With r2SCAN, we obtain for ScMnPt₂ in #139 a Drude plasma frequency of 5.16 eV, a root-mean-square Fermi velocity of 7.33 ×10⁵ m/s, an electrical resistivity times electron MFP of 14.4 ×10⁻¹⁶ Ω m², a lowest Drude plasma frequency of 3.71 eV, a max. plasma freq. of 7.23 eV and a product of bulk resistivity and mean free path (ρ0λ) along the optimal axis of 7.03 ×10⁻¹⁶ Ω m².
With r2SCAN, we obtain for cubic perovskite cesium strontium fluoride an average QTAIM charge of Cs of 0.91 e, an average QTAIM charge of Sr of 1.69 e and an average QTAIM charge of F of -0.87 e.